Computed values

According to r²SCAN+rVV10, Fe1 Si2 (space group No. 123) has a formation energy of -0.2 eV per atom. In experiments on it, the formation enthalpy is -77.8 kJ/mol (tetragonal).
At the GGA-PBE level, As2 Li4 Sr1 (space group No. 166) shows a formation energy of -0.9 eV per atom.
According to r²SCAN, Cd1 Ga2 S4 (space group No. 112) has a formation energy of -0.8 eV per atom.
According to r²SCAN+rVV10, F6 Hg1 Pt1 (space group No. 148) has a formation energy of -1.6 eV per atom.
According to r²SCAN+U, double perovskite Ba2InTaO6 has a formation energy of -3.1 eV per atom.
According to r²SCAN, Eu1 O4 Sb1 (space group No. 13) has a formation energy of -2.3 eV per atom.
At the r²SCAN level, Mn5 Rh7 Te2 (space group No. 166) shows a formation energy of -0.4 eV per atom.
According to r²SCAN+rVV10, Ge2 Mg1 O6 Pb1 (space group No. 147) has a formation energy of -2.0 eV per atom.
According to HSE, K2 Li1 P1 S4 (space group No. 111) has a formation energy of -1.1 eV per atom.
According to GGA-PBE, Al1 Cs6 Sb3 (space group No. 176) has a formation energy of -0.4 eV per atom.
According to GGA-PBE, zircon-type DyCrO4 has a formation energy of -2.6 eV per atom.
According to r²SCAN, Ca1 Lu4 Si3 (space group No. 188) has a formation energy of -0.7 eV per atom.
According to r²SCAN, ordered Sr0.5Ca0.5MoO3 (space group No. 26) has a formation energy of -2.6 eV per atom.
At the r²SCAN level, Ag1 Ba1 Te3 Y1 (space group No. 63) shows a formation energy of -1.5 eV per atom.
At the r²SCAN level, Al2 Sr1 Zn2 (space group No. 139) shows a formation energy of -0.3 eV per atom.
According to r²SCAN, Li1 Rh1 Tl2 (space group No. 123) has a formation energy of -0.1 eV per atom.
According to HSE, ordered BeSe0.5S0.5 (space group No. 33) has a formation energy of -1.1 eV per atom.
At the r²SCAN+U level, Fe3 O4 Sr1 (space group No. 223) shows a formation energy of -1.8 eV per atom.
At the r²SCAN level, Gd1 N5 Zr4 (space group No. 129) shows a formation energy of -1.9 eV per atom.
At the r²SCAN+rVV10 level, Li2 Na1 P3 Zn3 (space group No. 160) shows a formation energy of -0.5 eV per atom.
At the r²SCAN level, Al9 K1 O14 (space group No. 14) shows a formation energy of -3.2 eV per atom.
According to r²SCAN, B1 Be9 N1 O9 (space group No. 8) has a formation energy of -2.7 eV per atom.
According to r²SCAN+rVV10, Rh1 Te4 Y3 (space group No. 160) has a formation energy of -1.4 eV per atom.
According to r²SCAN+D4, AlICl6 (space group C2/m) has a formation energy of -1.1 eV per atom.
At the r²SCAN level, B6 Ce1 Fe1 Tc1 (space group No. 44) shows a formation energy of -0.5 eV per atom.
At the GGA-PBE level, V-phase Sc2AlSi2 shows a formation energy of -0.7 eV per atom.
At the r²SCAN level, anhydrous copper nitroprusside (CuFeON(CN)5) shows a formation energy of 0.3 eV per atom.
At the r²SCAN level, Mn1 Pd2 Zr1 (space group No. 225) shows a formation energy of -0.6 eV per atom.
According to HSE06+D3, NaNbSe2 (space group P63/mmc) has a formation energy of -1.2 eV per atom.
At the r²SCAN+U+rVV10 level, BiMnF8 (space group Imm2) shows a formation energy of -2.2 eV per atom.
At the GGA-PBE level, In1 Pd1 Tb1 (space group No. 189) shows a formation energy of -0.8 eV per atom.
According to r²SCAN+U, FeRhO3 (space group R3c) has a formation energy of -1.3 eV per atom.